DFT results

Sc2ZrNi4Ge2Si2 (space group Immm); r2SCAN meta-GGA; germanium electric field gradient (Vzz): 8.19 ×10²¹ V/m²; EFG asymmetry (Ge): 0.26; unsigned quadrupole coupling constant (QCC) of Ge: 38.8 MHz; highest nuclear quadrupole resonance frequency of germanium: 6.43 MHz; silicon electric field gradient (Vzz): -1.99 ×10²¹ V/m²; EFG asymmetry (Si): 0.60
RbGd2CuSe4 (space group Cmcm); HSE06 hybrid DFT; calculated direct band gap: 1.87 eV
cubic intermetallic SrPtGa (space group P2₁3); r2SCAN meta-GGA; density of states at the Fermi level with spin-orbit coupling: 0.42 per eV per atom
tetragonal intermetallic Hf₂Nb₂Pd (space group I4/mmm); r2SCAN meta-GGA; 5d-projected local density of states at the Fermi level per eV per hafnium atom: 0.70; 4d-projected local density of states at the Fermi level per eV per niobium atom: 0.95; 4d-projected local density of states at the Fermi level per eV per palladium atom: 0.15